According to RPBE-D3//r²SCAN+rVV10, Al(tBu)3 adsorbed on α-cristobalite SiO2(101) with 4.9 single silanols per nm² (coverage 0.61 per nm², intact) (remark: the same calculation in r2SCAN+rVV10 missed its lab check) has an adsorption energy (negative if bound) of -1.20 eV. At the RPBE//r²SCAN+rVV10 level, the etch step NF3(g) → F (on 1 Ru) + NF2 (on 1 Ru) (NF3 breaking its N-F bond) on clean Ru(101̄0) (lateral cell area of 0.92 nm²) (remark: not checked against measurements; its electronic state is in doubt; r2SCAN+rVV10's magnetism here may be an artefact) shows a reaction energy (from the separated reactants to the product) of -2.48 eV. According to rev-vdW-DF2, a 5-atom palladium nucleus on the clean α-Al₂O₃(0001) surface (lowest-energy structure found, unreacted with the surface) (remark: the same calculation in r2SCAN+rVV10 missed its lab check) has a binding energy per atom against isolated adatoms (positive if bound) of 0.94 eV, an energy to detach one atom as an isolated adatom of 1.03 eV, an energy per atom relative to the bulk metal of 1.48 eV, a binding energy per atom against free atoms (positive if bound) of 2.55 eV and an energy to split into adsorbed clusters of 3 and 2 atoms of 2.18 eV. According to r²SCAN+rVV10, SiH₄ on Si(110) terminated by one H atom per surface Si atom (molecular adsorbate, areal density 0.80 nm⁻²) (remark: not checked against measurements) has an adsorption energy (negative if bound) of -0.15 eV. According to DFT-r2SCAN, a C vacancy near the interface of SiO₂ on the (0001) and (000-1) faces of 4H-SiC (C-terminated (0001̄) 4H-SiC/SiO₂ interface 2, site 0.6 Å from it on the 4H-SiC side, bonded to 4 Si) (remark: one site in one model; one charge is only metastable; the same calculation in HSE06 missed its lab check) has a transition level above valence band of 4H-SiC (-1/-2) of 2.77 eV. At the CCSD(T)//ωB97X-D3(BJ) level, the gas-phase ion-pair formation e⁻ + AlMeI2 → AlMeI⁺ + I⁻ + e⁻ (remark: not checked against measurements) shows a thermochemical threshold energy at 0 K of 7.27 eV. According to transition-state theory on rev-vdW-DF2//r²SCAN+rVV10, methoxo(methyl)bis(methylcyclopentadienyl)hafnium adsorbed on amorphous Si₃N₄ film surface with NH₂ and NH site densities of 4.3 and 4.3 nm⁻², respectively (lateral cell area: 1.16 nm²) (remark: not checked against measurements; one patch of a glass that a learned potential made; the slab has a lower form) has a Arrhenius activation energy of molecular desorption (250 °C) of 0.81 eV, a log10 of the rate constant of molecular desorption in s⁻¹ (150 °C) of 10.1 and a log10 of the rate constant of molecular desorption in s⁻¹ (250 °C) of 11.9. According to DFT-r2SCAN, an O atom (neighbours Ga at 1.82 Å (which has 4 O), Zn at 1.95 Å (4 O), Ga at 1.96 Å (3 O); 3.04 Å from the defect) at an O vacancy (charge 0; the missing O was bonded to 1 In and 2 Ga; nearest metals Ga at 1.5 Å, In at 1.7 Å, Ga at 2.5 Å, Zn at 3.3 Å and In at 3.4 Å) in a-InGaZnO₄ at a low density of 5.53 g/cm³ (remark: such values missed their lab check; a learned potential made the glass) has a quadrupole coupling C_Q of ¹⁷O of 4.76 MHz and a field-gradient asymmetry η of 0.50. According to ωB97M-V//r²SCAN+rVV10 with a CCSD(T) cluster correction, the reaction Cl* + H* → HCl(g) (recombinative desorption; both atoms leave one Ge atom) with both atoms from the first of two neighbouring top atoms that aren't dimerised (GeH-Cl and GeH-H) on otherwise H-covered Ge (001)-2×1 surface with −3.0% in-plane lattice strain (2.41 nm² slab cell) (remark: not checked against measurements) has a reaction energy (to the separated products) of 1.55 eV, a reaction energy (to the adsorbed products, before desorption) of 1.35 eV and a desorption energy of the gaseous product of 0.19 eV. According to r²SCAN+rVV10, a shorted capacitor of tetragonal (P4mm) KNbO3 (001) between Ir-ended IrAl(001) electrodes (17 cation planes thick, ending in KO, CsCl-type IrAl strained to fit the film, abrupt single-domain model) (remark: not checked against measurements; the electrode is strained by up to 6.1%; sensitive to the k-mesh; carriers spilled into the film in r2SCAN+rVV10, so barriers and fields reflect a pinned band edge, not the interface) has an out-of-plane electric field in the film (negative if it opposes the polarization) of -2.5 MV/cm. At the CCSD(T)//ωB97X-D3(BJ) level, the dissociation of SiH₂BrI into SiHBrI and H in the gas phase (remark: not checked against measurements) shows a bond dissociation energy at 0 K of 3.75 eV. At the scalar-relativistic ωB97M-V level, an isolated pair of neutral Ti and Ag atoms (lowest electronic state found, relative to the separate atoms) (remark: not checked against measurements) shows an interaction energy (0.6 Å apart) of 994.0 eV, an interaction energy (0.7 Å apart) of 558.7 eV, an interaction energy (0.8 Å apart) of 326.2 eV, an interaction energy (0.9 Å apart) of 199.2 eV, an interaction energy (1 Å apart) of 125.8 eV and an interaction energy (1.1 Å apart) of 80.99 eV. According to r²SCAN+rVV10, o-ZrO₂ (Pca2₁, polar) ((111) film, +1% biaxial strain, homogeneous switching via the tetragonal phase) (remark: this method missed its lab check; real films switch at far lower fields) has an intrinsic coercive field from the path's steepest slope (forward) of 10.3 MV/cm and an intrinsic coercive field from the path's steepest slope (backward) of 10.4 MV/cm. According to DD-PBE0 on HSE06 geometries, V_N-Hᵢ in w-aluminum nitride (charge -1, spin 1/2, about C1 symmetry, nucleus: N with 4 Al at 1.87 to 1.92 Å, 4.8 Å from the atom with the most spin) has an isotropic ¹⁴N hyperfine coupling a of 23.1 MHz, an axial ¹⁴N hyperfine coupling b (A∥ = a + 2b) of 1.96 MHz, a quadrupole coupling eQVzz/h of ¹⁴N of -0.14 MHz and a net spin on the atom (in its Voronoi cell) of 0.048 electrons. At the transition-state theory on rev-vdW-DF2//r²SCAN+rVV10 level, the reaction [C4H9O3P]H* + Hf(NMe2)4 → [C4H9O3P]Hf(NMe2)3* + HNMe2 (Hf(NMe2)4 = tetrakis(dimethylamido)hafnium) at a full inhibitor layer of butylphosphonic acid (bound by BuPO3H2 → PC4H10O3* + ½ H2; 5.9 per nm²), less one molecule per cell, on clean Mo(110) (surface cell area 1.54 nm², p = 10 Pa) (remark: not checked against measurements; a structure isn't fully relaxed; from a constrained structure, not a true saddle; the reference layer relaxed to a lower form; with estimated vibrations) shows a Arrhenius activation energy of the reaction from the adsorbed state (250 °C) of 4.02 eV, a log10 of the rate constant of the reaction from the adsorbed state in s⁻¹ (250 °C) of -29.6 and a log10 of the reaction probability per collision (250 °C) of -45.1. At the DFT-r2SCAN level, oxygen interstitial in a-Ga₂O₃ (EF = Ec, μ = ½E(O₂), O_a–O_b peroxo species when q = 0, r(O_a–Ga) = 1.93, 2.05 Å, r(O_b–Ga) = 1.85, 2.02 Å) (remark: a learned potential made the glass; not checked against measurements, and a related check on crystals missed; one site in one model) shows a formation energy (charge 0) of 1.09 eV and a formation energy (charge -2) of -2.07 eV.